Computed values

compound, case, functional, remark, O 1s BE shift (initial state only) vs. mean O BE of the defect-free film [eV], initial-state oxygen 1s core-electron binding energy minus that of the same atom without the defect [eV]
underdense amorphous InGaZnO4 of density 5.53 g/cm³, "O atom (bonded to 1 In, 1 Ga and 2 Zn; to 2 Ga and 3 Zn without the defect; 2.97 Å from the defect) at interstitial H (charge +1; as a hydroxyl; nearest metals In at 2.5 Å, Zn at 2.6 Å, In at 2.6 Å, Zn at 2.7 Å and Ga at 2.9 Å)", r²SCAN, "not checked against measurements; a learned potential made the glass; includes a lasting rearrangement of the glass; without the cell's charged background, about 0.2 eV higher per unit of positive charge; with the core hole its sign may differ", 0.03, 0.17